First-principles data

1. ZnInGaO4 (R3m), N on O's site, ordered model, (3 Ga + 1 Zn)-coordinated O site, neutral, 1 unpaired electron, averaged over directions: PBEsol (partly with r2SCAN force constants) + T-matrix and Boltzmann transport (remark: the same calculation in r2SCAN missed its lab check; leaves out scattering by the defect's spin or reorientation; the real, disordered material conducts heat much less well) number density of defects degrading the 300 K lattice thermal conductivity by 10% 3.5e+20 cm⁻³
2. wurtzite GaN (P63mc), Pt on Ga's site, neutral, 3 unpaired electrons, averaged over directions: r2SCAN + T-matrix and Boltzmann transport (remark: this method missed its lab check; leaves out scattering by the defect's spin or reorientation) number density of defects degrading the 300 K lattice thermal conductivity by 10% 2.1e+18 cm⁻³, number density of defects degrading the 300 K lattice thermal conductivity by 50% 5.4e+19 cm⁻³
3. 4H-SiC, vacancy on Si's site, 4H polytype, Si(h) site, q = +2, no phonon-carrier scattering, directionally averaged: r2SCAN + T-matrix and Boltzmann transport (remark: this method missed its lab check on dopants that give free carriers; the defect's scattering is probably a little low; the change in the bonds probably reaches beyond the atoms calculated; a lower structure may have been missed; this charge state may not be the stable one; sensitive to a small gap between the defect's levels) number density of defects degrading the 300 K lattice thermal conductivity by 10% 2.7e+18 cm⁻³, number density of defects degrading the 300 K lattice thermal conductivity by 50% 3.5e+19 cm⁻³
4. zinc-blende GeSi (F-43m), interstitial Na, ordered model, charge +1, no free-carrier scattering: PBEsol (partly with r2SCAN force constants) + T-matrix and Boltzmann transport (remark: the same calculation in r2SCAN missed its lab check on dopants that give free carriers; the real, disordered material conducts heat much less well) number density of defects degrading the 300 K lattice thermal conductivity by 10% 1.7e+19 cm⁻³, number density of defects degrading the 300 K lattice thermal conductivity by 50% 3.1e+20 cm⁻³